Computed values

| Crystal | Symmetry | System | Method | Result |
|---|---|---|---|---|
| tetragonal Hf2Pt9Zn | P4/mmm | - | r2SCAN+D3(BJ)-ATM+SOC | near-Fermi-level density of states (DOS, window half-width ≈ 0.4 eV) 0.496 states/eV per atom |
| rhombohedral Al4Co2NiRh | R-3m | Pb on the Al site (PbAl) (8-fold site), 6.25% Pb | r2SCAN meta-GGA | near-Fermi-level density of states (DOS, window half-width ≈ 0.4 eV) 0.256 states/eV per atom; spin polarization near E_F 23.61 %; net spin magnetic moment per cell 7.972 μB; maximum site-projected spin moment 1.056 μB |
| orthorhombic Ca2Ir3PtSi4 | C222 | - | HSE06 hybrid DFT | near-Fermi-level density of states (DOS, window half-width ≈ 0.4 eV) 0.362 states/eV per atom |
| Pt4Cu2Al9 | P3m1 | - | HSE06 hybrid DFT | near-Fermi-level density of states (DOS, window half-width ≈ 0.4 eV) 0.161 states/eV per atom |
| MgY3Zn4 | R-3m | - | HSE06 hybrid DFT | near-Fermi-level density of states (DOS, window half-width ≈ 0.4 eV) 0.482 states/eV per atom |
| tetragonal Ba5Sr4 | I4/mmm | neutral Sr antisite on the Ba site (SrBa) (next to 4 Ba and 4 Sr), 27-atom cell | HISS | near-Fermi-level density of states (DOS, window half-width ≈ 0.4 eV) 1.268 states/eV per atom |
| tetragonal Al4NiRh | P4/mmm | - | vdW-DF-cx | near-Fermi-level density of states (DOS, window half-width ≈ 0.4 eV) 0.457 states/eV per atom |
| hexagonal Ga3IrTa2 | P63/mmc | Zr on the Ta site (ZrTa), 1 in 12 | HSE06 hybrid DFT | near-Fermi-level density of states (DOS, window half-width ≈ 0.4 eV) 0.414 states/eV per atom |
| orthorhombic AsNb8P7 | Amm2 | neutral Nb vacancy defect (VNb) (site 4 of 6), 32-atom cell | DFT (PBEsol) | near-Fermi-level density of states (DOS, window half-width ≈ 0.4 eV) 0.441 states/eV per atom |
| tetragonal FeGa2Ni | P4/mmm | Al on the Ga site (AlGa), 1 in 16 | r2SCAN+rVV10 | near-Fermi-level density of states (DOS, window half-width ≈ 0.4 eV) 0.448 states/eV per atom |
| orthorhombic Ca5Ge3O | Fmmm | Ga on the Ge site (GaGe) (site 3 of 3), 1 in 12 | r2SCAN meta-GGA | near-Fermi-level density of states (DOS, window half-width ≈ 0.4 eV) 0.482 states/eV per atom |
| tetragonal Rh4SbSn3Sr2 | P-4m2 | neutral Rh vacancy defect (VRh) (site 1 of 3), 30-atom cell | r2SCAN+SOC | near-Fermi-level density of states (DOS, window half-width ≈ 0.4 eV) 0.511 states/eV per atom |